Computed values

NbEuNaKO$_5$ (P4/nmm, No. 129); Boltzmann equation in the hybrid HSE06 (remark: without scattering by spins); κ$_L$,max/κ$_L$,min (HSE06, 300 K): 1.5; HSE06 lattice thermal conductivity along the least conductive direction at 300 K: 2.17 W/m·K; average lattice thermal conductivity at 300 K from the Boltzmann transport equation (HSE06): 2.94 W/m·K
CoNiAgO$_4$ (Pnma, No. 62); Boltzmann equation in the hybrid HSE06 (remark: without scattering by spins); κ$_L$,max/κ$_L$,min (HSE06, 300 K): 38.6; HSE06 lattice thermal conductivity along the least conductive direction at 300 K: 0.65 W/m·K; average lattice thermal conductivity at 300 K from the Boltzmann transport equation (HSE06): 9.31 W/m·K
MgCu$_2$O$_3$ (Pmmn, No. 59); Boltzmann equation in the hybrid HSE06 (remark: without scattering by spins); κ$_L$,max/κ$_L$,min (HSE06, 300 K): 1.8; HSE06 lattice thermal conductivity along the least conductive direction at 300 K: 12.6 W/m·K; average lattice thermal conductivity at 300 K from the Boltzmann transport equation (HSE06): 17.06 W/m·K